DFT results

formula; case; theory; remark; Hill average of the bulk modulus, K_H [GPa]; polycrystalline shear modulus in the Hill approximation [GPa]
vacancy-compensated Cr-doped HfO2 (monoclinic, P21/c) with 12.5% Cr on cation sites and 3.12% vacancies on O sites; unstressed, disorder represented by a single Hf28Cr4O62 quasirandom cell; r²SCAN+rVV10; not checked against measurements; 208; 97
polar orthorhombic (space group No. 29) ZrO2 co-substituted with Y (6.25% of cation sites) and Sc (6.25% of cation sites) plus compensating O-site vacancies (3.12% of O sites); unstressed, disorder represented by a single Zr28Y2Sc2O62 quasirandom cell; DFT (PBEsol); "not checked against measurements; a more distorted form of the stress-free polar phase is lower"; 202; 86
Be-doped polar orthorhombic HfO2 (Pca2₁) with Be on 3.12% of cation sites and charge-compensating vacancies on 1.56% of O sites; unstressed, disorder represented by a single Hf31BeO63 quasirandom cell; hybrid DFT (HSE06); not checked against measurements; 202; 107
Dy-doped polar orthorhombic ZrO2 (Pca2₁) with Dy on 12.5% of cation sites and charge-compensating vacancies on 3.12% of O sites; unstressed, disorder represented by a single Zr28Dy4O62 quasirandom cell; DFT (PBEsol); "not checked against measurements; a more distorted form of the stress-free polar phase is lower"; 202; 86
ZrO2:(Ba,Nb) in the polar Pca2₁ phase, on 3.12% and 6.25% of cation sites respectively; unstressed, disorder represented by a single Zr29Nb2BaO64 quasirandom cell; r²SCAN+rVV10; not checked against measurements; 192; 101
polar orthorhombic (Pca21) HfO2 with Gd on 6.25% of the cation sites and Nb on 6.25% of the cation sites; stress-free, one quasi-random Hf28Gd2Nb2O64 cell; DFT (r2SCAN); not checked against measurements; 210; 111
polar orthorhombic (Pca21) ZrO2 with Gd on 18.8% of the cation sites and compensating vacancies on 4.69% of the O sites; stress-free, one quasi-random Zr26Gd6O61 cell; DFT (r2SCAN); "not checked against measurements; the polar phase is strongly distorted; a more distorted form of the stress-free polar phase is lower"; 187; 78
Sr-doped polar orthorhombic Hf0.5Zr0.5O2 (Pca2₁) with Sr on 3.12% of cation sites and charge-compensating vacancies on 1.56% of O sites; unstressed, disorder represented by a single Zr16Hf15SrO63 quasirandom cell; hybrid DFT (HSE06); not checked against measurements; 205; 105
monoclinic (P21/c) ZrO2 with C on 12.5% of the cation sites; stress-free, one quasi-random Zr28C4O64 cell; r²SCAN+rVV10; not checked against measurements; 164; 73
polar orthorhombic (Pca21) ZrO2 with Te on 3.12% of the cation sites; stress-free, one quasi-random Zr31TeO64 cell; hybrid DFT (HSE06); not checked against measurements; 203; 107
Cr-doped polar orthorhombic ZrO2 (Pca2₁) with Cr on 12.5% of cation sites and charge-compensating vacancies on 3.12% of O sites; unstressed, disorder represented by a single Zr28Cr4O62 quasirandom cell; DFT (r2SCAN); not checked against measurements; 199; 88
monoclinic P21/c phase of ZrO2 with 12.5% substitutional Nb on the cation sublattice, compensated by vacancies on 3.12% of the same sublattice; unstressed, disorder represented by a single Zr27Nb4O64 quasirandom cell; r²SCAN+rVV10; not checked against measurements; 160; 88
P21/c HfO2 with 6.25% of the cations replaced by In and 6.25% by Nb; unstressed, disorder represented by a single Hf28In2Nb2O64 quasirandom cell; r²SCAN+rVV10; not checked against measurements; 184; 99
polar orthorhombic (Pca21) ZrO2 with Y on 12.5% of the cation sites and compensating vacancies on 3.12% of the O sites; stress-free, one quasi-random Zr28Y4O62 cell; DFT (PBEsol); "not checked against measurements; a more distorted form of the stress-free polar phase is lower"; 202; 87
Lu-doped polar orthorhombic HfO2 (Pca2₁) with Lu on 6.25% of cation sites and charge-compensating vacancies on 1.56% of O sites; unstressed, disorder represented by a single Hf30Lu2O63 quasirandom cell; hybrid DFT (HSE06); not checked against measurements; 214; 110
tetragonal (P42/nmc) HfO2 with Gd on 6.25% of the cation sites, Ti on 3.12% of the cation sites and compensating vacancies on 1.56% of the O sites; stress-free, one quasi-random Hf29Gd2TiO63 cell; r²SCAN+rVV10; not checked against measurements; 206; 53